First-principles data

compound; space group; system; functional; energy difference ΔE with respect to the unstrained lattice [meV/atom]; half-trace of the in-plane stress tensor (compression negative) [GPa]
zinc-blende AlP; F-43m; +3% biaxial strain in the (111) plane; PBEsol; 20.47; 5.139